{"formula": "amorphous SiO2 with 4.1 OH per nm²", "case": "reaction Mo(CO)6 → Mo(CO)5* + CO at a full inhibitor layer of 2,2,6,6-tetramethyl-3,5-heptanedione (enol) (bound by Hthd + OH* → C11H19O2* + H2O; 1.4 per nm²), 1.45 nm² cell", "xc": "ωB97M-V//r2SCAN+rVV10", "remark": "not checked against measurements; an unconfirmed saddle; one patch of a glass that a learned potential made; the reference layer relaxed to a lower form; the slab has a lower form", "transition-state energy (relative to the separated reactants) [eV]": 0.96, "activation barrier (from the adsorbed state) [eV]": 1.61, "shift of the transition-state energy by the inhibitor (inhibited less uninhibited surface, each at its best site) [eV]": 0.75}